Task: estimate the HSEsol result for a (100)-oriented surface of orthorhombic CdMgSSe (Pmn2_1) (4.2 Å thick).
Answer: ionization energy 6.88 eV